Computed values

| compound | symmetry | case | method | density of states within about 0.4 eV of the Fermi level [states/eV per atom] |
|---|---|---|---|---|
| CaYAuGe | F4̄3m | Si on the Ge site (SiGe), 1 in 8 | PBEsol | 0.362 |